Simulation summary

We ran MGGAC on a (001)-cut slab of SrCo4Ge6 (about 8 Å thick (on the ordered crystal's own axes), with Pb for the outermost Ge) and found that its E_vac − EF is 4.4 eV.
When the (110) surface plane of PdNi2Al3 [P4/mmm] (4.1 Å film) is calculated with HSE06, the E_vac − EF is 4.8 eV.
When a (10-10)-cut slab of Zr8NO2 (about 12 Å thick (on the ordered crystal's own axes), with S for the outermost O) is calculated with r2SCAN, the E_vac − EF is 3.2 eV.
We ran r2SCAN on the (110) surface plane of Zr3Te [P4/mmm] (5.2 Å film) and found that its E_vac − EF is 3.7 eV.
We ran PBEsol on the (100) surface plane of BaAg2InSe4 [I-42m] (10.8 Å film) and found that its E_vac − EF is 5.6 eV.
We ran HSE06 on the (11-20) surface plane of La2NiCuO6 [R-3] (10.9 Å film) and found that its E_vac − EF is 5.8 eV.
When the (001) surface plane of RhPt8Pd2 [C2/m] (5.9 Å film) is calculated with r2SCAN, the E_vac − EF is 5.0 eV.
We ran HSE06 on the (001) surface plane of SrMgGe3 [Cmcm] (4.0 Å film) and found that its E_vac − EF is 3.8 eV.